## Sr8PtAu2 (C2/m, no. 12), 197Au Mössbauer spectrum
DFT (r2SCAN) results
nuclear quadrupole splitting of Au: -1.25 mm/s
electric field gradient Vzz at Au: -11.6 ×10²¹ V/m²
Au quadrupolar asymmetry parameter ηQ: 0.29

## C24H24I2S2Si2 (P-1, no. 2)
r²SCAN+rVV10 shifted to the HSE06 gap results
optical absorption coefficient for vertical transitions at a wavelength of 589 nm: 12 per μm

## ZnTiO3 (zinc metatitanate) (R-3c, no. 167), holes
HSE06 + SOC results
Seebeck coefficient at room temperature and a carrier concentration of 1e+18 cm⁻³: 660 μV/K
Seebeck coefficient at room temperature and a carrier concentration of 1e+19 cm⁻³: 462 μV/K
Seebeck coefficient at room temperature and a carrier concentration of 1e+20 cm⁻³: 269 μV/K
Seebeck coefficient at room temperature and a carrier concentration of 1e+21 cm⁻³: 116 μV/K

## MgNi4O5(O2)2 (P2/c, no. 13)
r²SCAN+U shifted to the HSE06 gap results
real refractive index (589 nm): 2.35

## Pd2IrTe4 (C2/m), 193Ir Mössbauer spectrum
DFT (r2SCAN) results
nuclear quadrupole splitting of Ir: -0.55 mm/s
electric field gradient Vzz at Ir: -3.39 ×10²¹ V/m²
Ir quadrupolar asymmetry parameter ηQ: 0.61

## VFeNi14 (P4/mmm)
r²SCAN + SOC results
magnetocrystalline anisotropy constant: 0.52 MJ/m³
MCA energy: 0.035 meV per magnetic atom
μ₀H_K: 1.8 T
hardness parameter κ: 1.09
BH_max limit: 110 kJ/m³

## Ni2Zn (C2/m, no. 12)
r²SCAN + SOC results
magnetocrystalline anisotropy constant: 0.10 MJ/m³
MCA energy: 0.021 meV per magnetic atom
μ₀H_K: 1.2 T
hardness parameter κ: 1.69
BH_max limit: 9 kJ/m³

## IrPdGa2 (P4/mmm, no. 123)
DFT (r2SCAN) results
electric field gradient Vzz at Ir: 11.2 ×10²¹ V/m²
Ir quadrupolar asymmetry parameter ηQ: 0.00
modulus of the iridium nuclear quadrupole coupling e²Qq/h: 222 MHz
highest ν_NQR(Ir): 111 MHz